| crystal | space group | functional | computed band-gap energy [eV] |
|---|---|---|---|
| Sn$_2$GeSe$_3$ | P3m1 | HSE06 | 0.32 |
| ZnNi$_2$WO$_6$ | R3 | r²SCAN+U | 2.86 |
| TaNbO$_5$ | P2$_1$/c | HSE06 | 4.09 |
| KCoS$_2$ | P$\bar{3}$m1 | HSE06 | 2.17 |
| RaGd2PdO5 | P4/mbm | HSE06 | 3.86 |
| Ni3PdTe8 | C2/m | HSE06 | 0.00 |
| MgRuNbO6 | P42nm | HSE06 | 2.39 |
| BaSr2WO6 | P21/c | r2SCAN | 3.35 |
| vacancy-ordered double perovskite Cs$_2$NbCl$_6$ | - | r²SCAN+rVV10 | 0.42 |
| BaCuOsO$_6$ | C2 | HSE06 | 1.38 |
| KTlF$_4$ | P3$_1$ | HSE06 | 4.36 |
| AcScMgGe2 | I-4m2 | HSE06 | 0.00 |